We ran optB88-vdW on Ta3V3Rh2 (space group R32, No. 155) (remark: doubtful: the average over energy may be far from the value at the Fermi level itself, and can even change the other way) and found that its density of electronic states g(E) within roughly 0.4 eV on either side of the Fermi level is 0.939 states/eV per atom. When ScPt5As (space group P4/mmm) is calculated with vdW-DF3-opt1 (remark: doubtful: the average over energy may be far from the value at the Fermi level itself, and can even change the other way), the density of electronic states g(E) within roughly 0.4 eV on either side of the Fermi level is 0.257 states/eV per atom. We ran HSEsol on a neutral Ba-on-Sc antisite defect (Ba_Sc) in Ba3Sc2TaO9 (space group P-3m1, No. 164) (30-atom cell) and found that its density of electronic states g(E) within roughly 0.4 eV on either side of the Fermi level is 0.234 states/eV per atom. When MgZr2Ir3 (space group P4/mmm, No. 123) is calculated with HSEsol, the density of electronic states g(E) within roughly 0.4 eV on either side of the Fermi level is 0.375 states/eV per atom. When Sb on the S site (Sb_S) (4-fold site) in TiVS3 (space group P21/m, No. 11) (1 in 18) is calculated with r²SCAN+SOC, the density of electronic states g(E) within roughly 0.4 eV on either side of the Fermi level is 0.627 states/eV per atom. When Co2Sb3 (space group R-3c, No. 167) is calculated with PBEsol (remark: doubtful: the average over energy may be far from the value at the Fermi level itself, and can even change the other way), the density of electronic states g(E) within roughly 0.4 eV on either side of the Fermi level is 0.681 states/eV per atom. When HfZrIr2Sn2 (space group Pmn21) is calculated with r2SCAN, the density of electronic states g(E) within roughly 0.4 eV on either side of the Fermi level is 0.458 states/eV per atom and the enthalpy of mixing ΔH_mix from the Pnma end members HfIrSn and ZrIrSn is 0.180 meV/atom. When a neutral missing Sb atom (v_Sb) (next to 2 Al and 4 In) in ordered In0.75Al0.25Sb (space group P-1, No. 2) (32-atom cell) is calculated with r²SCAN+SOC, the density of electronic states g(E) within roughly 0.4 eV on either side of the Fermi level is 0.460 states/eV per atom. When Mg19Sn2In3 (space group P1, No. 1) (far pair) is calculated with TM, the density of electronic states g(E) within roughly 0.4 eV on either side of the Fermi level is 0.417 states/eV per atom. When AuCuIn2Sn4 (space group P3m1, No. 156) is calculated with HSE06, the density of electronic states g(E) within roughly 0.4 eV on either side of the Fermi level is 0.416 states/eV per atom. We ran PBEsol on Ta on the W site (Ta_W) in WMo2Cr (space group P4mm, No. 99) (1 in 8) and found that its density of electronic states g(E) within roughly 0.4 eV on either side of the Fermi level is 0.649 states/eV per atom. We ran PBEsol on In substituting for Al in PdAl2 (space group Fm-3m) (1 in 32) (remark: doubtful) and found that its density of electronic states g(E) within roughly 0.4 eV on either side of the Fermi level is 0.342 states/eV per atom.